monoclinic Cu₂InGa₄ (C2/m)
functional: r²SCAN
electronic density of states near the Fermi level (within about 0.2 eV): 0.313 states/eV per atom

monoclinic CuNiO₂ (C2/c)
functional: AM05
electronic density of states near the Fermi level (within about 0.2 eV): 0.407 states/eV per atom
electron spin polarization in an energy window around EF: 41.10 %
largest single-site spin moment (m_max): 0.664 Bohr magnetons

BaPt2Ge (P63/mmc)
functional: DFT-LDA
electronic density of states near the Fermi level (within about 0.2 eV): 0.495 states/eV per atom

SrCu2O3 (Cmmm), +2.4% shear strain between [001] and [010]
functional: vdW-DF
electronic density of states near the Fermi level (within about 0.2 eV): 0.315 states/eV per atom

rhombohedral Nb₆W (R-3)
functional: r²SCAN
electronic density of states near the Fermi level (within about 0.2 eV): 1.165 states/eV per atom

cubic SrCaZrVO₆ (F-43m)
functional: r²SCAN
electronic density of states near the Fermi level (within about 0.2 eV): 0.322 states/eV per atom
electron spin polarization in an energy window around EF: 100 %
largest single-site spin moment (m_max): 0.961 Bohr magnetons

rhombohedral LiSc₄Co₂ (R-3m), at the lattice parameters of LiSc₄Ir₂
functional: rVV10
electronic density of states near the Fermi level (within about 0.2 eV): 0.959 states/eV per atom

MnRhCoGe (F-43m), +2% uniaxial strain along [111]
functional: GGA-PBEsol
electronic density of states near the Fermi level (within about 0.2 eV): 0.280 states/eV per atom
average vF: 5.833 10⁵ m/s
electron spin polarization in an energy window around EF: 87.20 %
largest single-site spin moment (m_max): 3.333 Bohr magnetons
magnetocrystalline anisotropy per atom (positive favours an easy axis over an easy plane): 0.017 meV/atom
uniaxial magnetocrystalline anisotropy constant Ku (positive for easy axis): 0.210 MJ/m³